According to r2SCAN+rVV10, the reaction O-ZrI3* + NH3 → O-ZrI2(NH2)* + HI (co-reactant's ligand exchange; following O-H* + ZrI4 → O-ZrI3* + HI; the grafted Zr is bonded to one O and one OH of the surface) on α-cristobalite SiO$_{2}$(101) slab with 4.9 single Si–OH groups per square nanometer of surface (periodic cell with a 1.63 nm² cross section) (remark: this method missed its lab check on barriers) has an E$_{act}$ (adsorbed reactants → TS) of 1.84 eV, an energy of the transition state with respect to the infinitely separated reactants of 0.65 eV, a backward activation energy from the adsorbed product complex of 0.29 eV and an overall barrier for reaction and desorption, taken as the largest uphill energy difference from any earlier to any later state of 2.12 eV.